Calculations on tetragonal Nb5Zn (space group P4/mmm) with DFT-PBEsol yield an E_form of 0.1 eV atom⁻¹. Experimentally, Pt2Pu (Fd-3m) has a formation enthalpy of -190 kJ/mol (298 K, Knudsen effusion mass spectrometry). Calculations on cubic Laves phase Pt2Pu with rev-vdW-DF2 (remark: doubtful: it includes the strain energy of another functional's geometry) yield an E_form of -0.9 eV atom⁻¹. Calculations on tetragonal AsKSr (space group P4/nmm) with LAK yield an E_form of -0.9 eV atom⁻¹. Experiment gives AlAu2 (γ) a formation enthalpy of -104.7 kJ/mol. Calculations on hexagonal AlAu2 (space group P63/mmc) with RPA@r2SCAN yield an E_form of -0.3 eV atom⁻¹. Calculations on monoclinic ordered CsTe0.75Se0.25 (space group Pm) with DFT-PBEsol yield an E_form of -0.9 eV atom⁻¹. Calculations on trigonal Mn8NbRu3 (space group P3m1) with SevenNet-0 (machine-learned potential) yield an E_form of -0.1 eV atom⁻¹. Calculations on rhombohedral Al2CaO6Zr (space group R3) with RPA@r2SCAN yield an E_form of -3.4 eV atom⁻¹. Calculations on orthorhombic Al4B3P7 (space group Imm2) with PET-MAD-S 1.6 (machine-learned potential) yield an E_form of -0.4 eV atom⁻¹. Calculations on rhombohedral Cd3HgS3Te (space group R3m) with LAK (remark: doubtful: it includes the strain energy of another functional's geometry) yield an E_form of -0.6 eV atom⁻¹. Calculations on tetragonal ordered Sn0.75Si0.25 (space group I-42d) with rVV10 yield an E_form of 0.2 eV atom⁻¹. With DFT-r2SCAN, we obtain for orthorhombic Co2Ge3Hf3V (space group Amm2) an E_form of -0.6 eV atom⁻¹. Measurements on SnS (Pnma) find a formation enthalpy of -100.42 kJ/mol (298 K). Calculations on orthorhombic tin monosulfide (space group Pmn21) with rev-vdW-DF2 yield an E_form of -0.6 eV atom⁻¹. With DFT-HSE06, we obtain for Mo3NP (space group Cmcm) an E_form of -0.3 eV atom⁻¹. Calculations on rhombohedral BIn4NP4 (space group R3m) with DFT-r2SCAN yield an E_form of 0.0 eV atom⁻¹. With AM05, we obtain for Ba2Cu2MnO2Se2 (space group I4/mmm) (remark: doubtful: it includes the strain energy of another functional's geometry) an E_form of -1.3 eV atom⁻¹. With r2SCAN+rVV10, we obtain for HfZrMoTe6 (space group P3m1) an E_form of -0.7 eV atom⁻¹. Calculations on tetragonal Si2WZr2 (space group P4/mbm) with DFT-PBEsol yield an E_form of -0.8 eV atom⁻¹. Calculations on tetragonal CaCu6Ga2 (space group P4/mmm) with PET-OMAD-S (machine-learned potential) yield an E_form of -0.2 eV atom⁻¹. Calculations on tetragonal Fe4Ni3Pd2Pt (space group P4mm) with DFT-r2SCAN yield an E_form of -0.1 eV atom⁻¹. Calculations on orthorhombic GeHf2SiV2 (space group Cmcm) with MS1 (remark: doubtful: it includes the strain energy of another functional's geometry) yield an E_form of -0.7 eV atom⁻¹. With r2SCAN+SOC, we obtain for tetragonal Ga8Pb (space group I4/mmm) (remark: doubtful: it includes the strain energy of another functional's geometry) an E_form of 0.2 eV atom⁻¹. Calculations on monoclinic BiInSb2Te6 (space group C2) (C2 order with 54% unlike pairs) with DFT-PBEsol yield an E_form of -0.1 eV atom⁻¹. Calculations on rhombohedral RuZr4 (space group R-3m) with BEEF-vdW yield an E_form of -0.2 eV atom⁻¹. With DFT-PBEsol, we obtain for monoclinic Cu7Rh3 (space group Cm) an E_form of 0.1 eV atom⁻¹.